Calculations on a (110)-oriented surface of SrCa2Al (P4mm, no. 99) (8.2 Å film) with r²SCAN+rVV10 yield a surface energy γ of 0.6 J/m^2.

With CHGNet 0.3.0+D3(BJ) (machine-learned potential), we obtain for a (10-10)-oriented surface of SrSiV2O8 (P-3, no. 147) (9.2 Å film) a surface energy γ of 0.7 J/m^2.

With hybrid DFT (HSE06), we obtain for a (10-10)-oriented surface of potassium chromium disulfide (KCrS2) (P-3m1, no. 164) (6.2 Å film) a surface energy γ of 0.5 J/m^2.

Calculations on the (11-20) surface of Fe3Co2Ni (P3m1) (7.3 Å film) with hybrid DFT (HSE06) (remark: not the ground state; doubtful: it includes the strain energy of another functional's geometry) yield a surface energy γ of 1.4 J/m^2.

Calculations on a (001)-oriented surface of CrIr4 (I4/m, no. 87) (7.5 Å film) with MACE-MPA-0 (machine-learned potential) yield a surface energy γ of 2.6 J/m^2.

Calculations on a (110)-oriented surface of Ba4Mg5Y (P4/mmm, no. 123) (11.6 Å film) with hybrid DFT (HSE06) (remark: doubtful: it includes the strain energy of another functional's geometry) yield a surface energy γ of 0.5 J/m^2.

Calculations on the (110) surface of Ru2RhPt (P4mm) (7.6 Å film) with BEEF-vdW yield a surface energy γ of 2.5 J/m^2.

With MS-B86bl, we obtain for a (100)-oriented surface of neptunium (Np) (P4/nmm, no. 129) (11.4 Å film) (remark: doubtful: it includes the strain energy of another functional's geometry) a surface energy γ of 2.2 J/m^2.